First-principles data

ZnMgS<sub>2</sub> in Pmc2<sub>1</sub> was studied in HSE06, where its V/N equals 21.3 Å^3/atom.

Within r2SCAN, AuNb<sub>4</sub> in Fmmm (-2.4% uniaxial strain along [001]) is found to have a cell parameter a of 3.472 Å, a b of 4.452 Å, a unit-cell edge length c of 22.86 Å, a mass density of 10.69 g/cc, a mean NN distance of 2.823 Å and a shortest Au–neighbor distance in the first coordination shell of 2.823 Å.

Within rVV10, 1T-Lu<sub>2</sub>CCl<sub>2</sub> in P-3m1 is found to have a calculated E<sub>g</sub>^dir of 1.012 eV.

Within r2SCAN, BiZnCaSb in I4/mmm (-0.5% biaxial strain in the (100) plane) is found to have a V/N of 26.8 Å^3/atom.